K₃Mg₂ZnAs₃O₁₂ [C2] by DFT-PBEsol => energy of mixing from KMgAsO4 and KZnAsO4 in the I-4 structure -0.065 meV/atom